At the r²SCAN+rVV10 level, Ba2SnBi4 (#139) shows a Ba 5d partial density of states at the Fermi level per eV per Ba atom of 0.28, a Sn 5s partial density of states at the Fermi level per eV per Sn atom of 0.046, a Sn 5p partial density of states at the Fermi level per eV per Sn atom of 0.74, a Bi 6s partial density of states at the Fermi level per eV per Bi atom of 0.035 and a Bi 6p partial density of states at the Fermi level per eV per Bi atom of 0.48.

At the DFT-r2SCAN level, La3Zn3Si2 (Cmcm) shows a La 5d partial density of states at the Fermi level per eV per La atom of 0.96, a La 4f partial density of states at the Fermi level per eV per La atom of 0.061, a Zn 3d partial density of states at the Fermi level per eV per Zn atom of 0.011 and a Si 3p partial density of states at the Fermi level per eV per Si atom of 0.14.

According to DFT-r2SCAN, YAsO (#44) has an Y 4d partial density of states at the Fermi level per eV per Y atom of 0.045, an As 4s partial density of states at the Fermi level per eV per As atom of 0.031, an As 4p partial density of states at the Fermi level per eV per As atom of 0.27 and an O 2p partial density of states at the Fermi level per eV per O atom of 0.011.

At the DFT-r2SCAN level, Pd4Cu3Ga2 (#164) shows a Pd 4d partial density of states at the Fermi level per eV per Pd atom of 0.13, a Cu 3d partial density of states at the Fermi level per eV per Cu atom of 0.080, a Ga 4s partial density of states at the Fermi level per eV per Ga atom of 0.044 and a Ga 4p partial density of states at the Fermi level per eV per Ga atom of 0.28.

At the DFT-r2SCAN level, Zr5Ni (#123) shows a Zr 4d partial density of states at the Fermi level per eV per Zr atom of 0.88 and a Ni 3d partial density of states at the Fermi level per eV per Ni atom of 0.58.

At the DFT-r2SCAN level, Ca2Pt3Zn (#166) shows a Ca 3d partial density of states at the Fermi level per eV per Ca atom of 0.17, a Pt 5d partial density of states at the Fermi level per eV per Pt atom of 0.17 and a Zn 3d partial density of states at the Fermi level per eV per Zn atom of 0.011.

At the r²SCAN+rVV10 level, Sr10As4O3 (#139) shows a Sr 4d partial density of states at the Fermi level per eV per Sr atom of 0.52, an As 4s partial density of states at the Fermi level per eV per As atom of 0.038, an As 4p partial density of states at the Fermi level per eV per As atom of 0.056 and an O 2p partial density of states at the Fermi level per eV per O atom of 0.007.

At the DFT-r2SCAN level, MgPt2 (#12) shows a Pt 5d partial density of states at the Fermi level per eV per Pt atom of 0.60.

According to DFT-r2SCAN, SrAg5Sn2 (#71) has a Sr 4d partial density of states at the Fermi level per eV per Sr atom of 0.47, an Ag 4d partial density of states at the Fermi level per eV per Ag atom of 0.058, a Sn 5s partial density of states at the Fermi level per eV per Sn atom of 0.043 and a Sn 5p partial density of states at the Fermi level per eV per Sn atom of 0.74.

According to DFT-r2SCAN, Ba12Pd5O2 (C2/m) has a Ba 5d partial density of states at the Fermi level per eV per Ba atom of 0.42, a Pd 4d partial density of states at the Fermi level per eV per Pd atom of 0.042 and an O 2p partial density of states at the Fermi level per eV per O atom of 0.056.

According to DFT-r2SCAN, Ba2Ir2Sn (#15) has a Ba 5d partial density of states at the Fermi level per eV per Ba atom of 0.14, an Ir 5d partial density of states at the Fermi level per eV per Ir atom of 0.22, a Sn 5s partial density of states at the Fermi level per eV per Sn atom of 0.010 and a Sn 5p partial density of states at the Fermi level per eV per Sn atom of 0.20.

At the DFT-r2SCAN level, Cu3Al2Se6 (I-42d) shows a Cu 3d partial density of states at the Fermi level per eV per Cu atom of 0.73, an Al 3p partial density of states at the Fermi level per eV per Al atom of 0.070 and a Se 4p partial density of states at the Fermi level per eV per Se atom of 0.85.

At the r²SCAN+rVV10 level, La2YTe3 (#71) shows a La 5d partial density of states at the Fermi level per eV per La atom of 1.00, a La 4f partial density of states at the Fermi level per eV per La atom of 0.24, an Y 4d partial density of states at the Fermi level per eV per Y atom of 0.86, a Te 5s partial density of states at the Fermi level per eV per Te atom of 0.007 and a Te 5p partial density of states at the Fermi level per eV per Te atom of 0.075.

At the r²SCAN+rVV10 level, Y4BiTe2Se (#10) shows an Y 4d partial density of states at the Fermi level per eV per Y atom of 0.72, a Bi 6s partial density of states at the Fermi level per eV per Bi atom of 0.006, a Bi 6p partial density of states at the Fermi level per eV per Bi atom of 0.088, a Te 5s partial density of states at the Fermi level per eV per Te atom of 0.005, a Te 5p partial density of states at the Fermi level per eV per Te atom of 0.078 and a Se 4p partial density of states at the Fermi level per eV per Se atom of 0.040.

According to r²SCAN+rVV10, Cs2Ce2PuSe6 (#12) has a Ce 5d partial density of states at the Fermi level per eV per Ce atom of 0.030, a Ce 4f partial density of states at the Fermi level per eV per Ce atom of 4.68, a Pu 6d partial density of states at the Fermi level per eV per Pu atom of 0.008, a Pu 5f partial density of states at the Fermi level per eV per Pu atom of 3.80 and a Se 4p partial density of states at the Fermi level per eV per Se atom of 0.036.

At the DFT-r2SCAN level, Sc2RuIrGa4 (#38) shows a Sc 3d partial density of states at the Fermi level per eV per Sc atom of 0.78, a Ru 4d partial density of states at the Fermi level per eV per Ru atom of 0.93, an Ir 5d partial density of states at the Fermi level per eV per Ir atom of 0.50, a Ga 4s partial density of states at the Fermi level per eV per Ga atom of 0.034 and a Ga 4p partial density of states at the Fermi level per eV per Ga atom of 0.36.

According to DFT-r2SCAN, RuRh2Pt6 (#12) has a Ru 4d partial density of states at the Fermi level per eV per Ru atom of 1.78, a Rh 4d partial density of states at the Fermi level per eV per Rh atom of 2.00 and a Pt 5d partial density of states at the Fermi level per eV per Pt atom of 1.12.

At the DFT-r2SCAN level, ZrCo2Ga5 (#139) shows a Zr 4d partial density of states at the Fermi level per eV per Zr atom of 0.61, a Co 3d partial density of states at the Fermi level per eV per Co atom of 0.77, a Ga 4s partial density of states at the Fermi level per eV per Ga atom of 0.024 and a Ga 4p partial density of states at the Fermi level per eV per Ga atom of 0.14.

According to DFT-r2SCAN, La3MgCo8 (#160) has a La 5d partial density of states at the Fermi level per eV per La atom of 0.35, a La 4f partial density of states at the Fermi level per eV per La atom of 0.076 and a Co 3d partial density of states at the Fermi level per eV per Co atom of 0.63.

According to DFT-r2SCAN, Mg3Ni (#136) has a Ni 3d partial density of states at the Fermi level per eV per Ni atom of 0.60.

According to DFT-r2SCAN, Mn3Pd12Pt (#123) has a Mn 3d partial density of states at the Fermi level per eV per Mn atom of 0.16, a Pd 4d partial density of states at the Fermi level per eV per Pd atom of 0.87 and a Pt 5d partial density of states at the Fermi level per eV per Pt atom of 1.35.

According to DFT-r2SCAN, CaLa3Al8 (P3m1) has a Ca 3d partial density of states at the Fermi level per eV per Ca atom of 0.50, a La 5d partial density of states at the Fermi level per eV per La atom of 0.76, a La 4f partial density of states at the Fermi level per eV per La atom of 0.10 and an Al 3p partial density of states at the Fermi level per eV per Al atom of 0.33.

At the DFT-r2SCAN level, Ti3RhPdIn3 (#174) shows a Ti 3d partial density of states at the Fermi level per eV per Ti atom of 1.26, a Rh 4d partial density of states at the Fermi level per eV per Rh atom of 0.59, a Pd 4d partial density of states at the Fermi level per eV per Pd atom of 0.26, an In 5s partial density of states at the Fermi level per eV per In atom of 0.044 and an In 5p partial density of states at the Fermi level per eV per In atom of 0.20.

According to DFT-r2SCAN, BaNiZn2 (Cmcm) has a Ba 5d partial density of states at the Fermi level per eV per Ba atom of 0.73, a Ni 3d partial density of states at the Fermi level per eV per Ni atom of 0.46 and a Zn 3d partial density of states at the Fermi level per eV per Zn atom of 0.010.

According to DFT-r2SCAN, Cu2AgZn (#63) has a Cu 3d partial density of states at the Fermi level per eV per Cu atom of 0.076, an Ag 4d partial density of states at the Fermi level per eV per Ag atom of 0.043 and a Zn 3d partial density of states at the Fermi level per eV per Zn atom of 0.005.

At the DFT-r2SCAN level, Sr6AgIn5 (#65) shows a Sr 4d partial density of states at the Fermi level per eV per Sr atom of 0.49, an Ag 4d partial density of states at the Fermi level per eV per Ag atom of 0.032, an In 5s partial density of states at the Fermi level per eV per In atom of 0.048 and an In 5p partial density of states at the Fermi level per eV per In atom of 0.73.

At the DFT-r2SCAN level, CaLa15Y4 (#123) shows a Ca 3d partial density of states at the Fermi level per eV per Ca atom of 0.33, a La 5d partial density of states at the Fermi level per eV per La atom of 0.63, a La 4f partial density of states at the Fermi level per eV per La atom of 0.071 and an Y 4d partial density of states at the Fermi level per eV per Y atom of 0.59.

At the DFT-r2SCAN level, Ni4GaAl (C2/m) shows a Ni 3d partial density of states at the Fermi level per eV per Ni atom of 0.62, a Ga 4s partial density of states at the Fermi level per eV per Ga atom of 0.048, a Ga 4p partial density of states at the Fermi level per eV per Ga atom of 0.22 and an Al 3p partial density of states at the Fermi level per eV per Al atom of 0.21.

At the DFT-r2SCAN level, Y12MgNi6 (Im-3) shows an Y 4d partial density of states at the Fermi level per eV per Y atom of 1.27 and a Ni 3d partial density of states at the Fermi level per eV per Ni atom of 0.50.

According to DFT-r2SCAN, La3Zn2Al4 (#12) has a La 5d partial density of states at the Fermi level per eV per La atom of 1.00, a La 4f partial density of states at the Fermi level per eV per La atom of 0.065, a Zn 3d partial density of states at the Fermi level per eV per Zn atom of 0.013 and an Al 3p partial density of states at the Fermi level per eV per Al atom of 0.40.

According to DFT-r2SCAN, In12GaBi3 (#123) has an In 5s partial density of states at the Fermi level per eV per In atom of 0.14, an In 5p partial density of states at the Fermi level per eV per In atom of 0.29, a Ga 4s partial density of states at the Fermi level per eV per Ga atom of 0.066, a Ga 4p partial density of states at the Fermi level per eV per Ga atom of 0.49, a Bi 6s partial density of states at the Fermi level per eV per Bi atom of 0.055 and a Bi 6p partial density of states at the Fermi level per eV per Bi atom of 0.52.

At the DFT-r2SCAN level, ScMnAl (Amm2) shows a Sc 3d partial density of states at the Fermi level per eV per Sc atom of 0.81, a Mn 3d partial density of states at the Fermi level per eV per Mn atom of 0.50 and an Al 3p partial density of states at the Fermi level per eV per Al atom of 0.26.